First-principles data

Task: estimate the OFR2 result for Pd5Zn3 (space group Cmmm) (-3% biaxial strain in the (010) plane).
Answer: near-Fermi-level density of states (DOS, window half-width ≈ 0.2 eV) 0.339 states/eV per atom

Task: estimate the PBEsol result for 1T''-niobium(IV) telluride (under biaxial strain of -1.5% in the (100) plane).
Answer: near-Fermi-level density of states (DOS, window half-width ≈ 0.2 eV) 0.417 states/eV per atom, strain energy 3.347 meV per atom and ⟨σ∥⟩ (tension positive) -1.266 GPa

Q: What does r²SCAN give for LaRuSnSi (space group P21/m) (on the lattice of LaRuGeSi)?
A: The near-Fermi-level density of states (DOS, window half-width ≈ 0.2 eV) is 0.353 states/eV per atom, the polycrystalline shear modulus in the Voigt-Reuss-Hill approximation is 67.94 GPa, the modulus of elasticity (Hill average) is 179.2 GPa, the Poisson's ratio (Hill) is 0.319, the longitudinal wave velocity of the polycrystalline aggregate is 5.596 km/s and the shear sound speed (polycrystalline) is 2.888 km/s.

Q: What does r²SCAN give for ψ-Au3In2 (under biaxial strain of +0.8% in the (10-10) plane)?
A: The near-Fermi-level density of states (DOS, window half-width ≈ 0.2 eV) is 0.263 states/eV per atom, the strain energy is -0.222 meV per atom and the ⟨σ∥⟩ (tension positive) is -0.017 GPa.

Q: What does LDA+SOC give for Al2Cu2Rh (space group P4/m, #83) (under biaxial strain of -0.5% in the (001) plane)?
A: The near-Fermi-level density of states (DOS, window half-width ≈ 0.2 eV) is 0.408 states/eV per atom.

Task: estimate the r²SCAN result for IrSn2 (space group Fm-3m, #225) (under biaxial strain of -1.5% in the (110) plane).
Answer: near-Fermi-level density of states (DOS, window half-width ≈ 0.2 eV) 0.393 states/eV per atom, average band velocity magnitude at EF 7.970 10⁵ m/s, strain energy 4.060 meV per atom and ⟨σ∥⟩ (tension positive) -2.348 GPa

Q: What does optPBE-vdW give for Y3O (space group P6322)?
A: The near-Fermi-level density of states (DOS, window half-width ≈ 0.2 eV) is 1.278 states/eV per atom.

Q: What does r²SCAN give for OSb2Ti6 (space group C2/m, #12)?
A: The near-Fermi-level density of states (DOS, window half-width ≈ 0.2 eV) is 0.814 states/eV per atom.